First-principles data

## (100)-cut slab of B1-MgO (Fm-3m) with 7 cationic layers and vacuum on both sides, 3×3 cell with bare faces: 1 Be substituted for Mg, 79 Å² cell, dopant layer = outermost cation layer
one-shot HSE06 on r²SCAN+rVV10 orbitals and geometries results
remark: the same calculation in r2SCAN+rVV10 missed its lab check
E_seg of Be from mid-film, negative = favorable: -0.221 eV per Be

## free-standing (001) slab of monoclinic (P21/c) Hf₀.₅Zr₀.₅O₂ with 6 cation layers, Hf–Zr plane-alternated film, 2×1 periodicity, bare, 1 Be_Hf and 1 V_O per cell of area 53 Å², dopants in the second cation layer on the lower-vacuum-level side of the undoped film
one-shot HSE06 on r²SCAN+rVV10 orbitals and geometries results
remark: the same calculation in r2SCAN+rVV10 missed its lab check
E_seg of Be from mid-film, negative = favorable: -0.815 eV per Be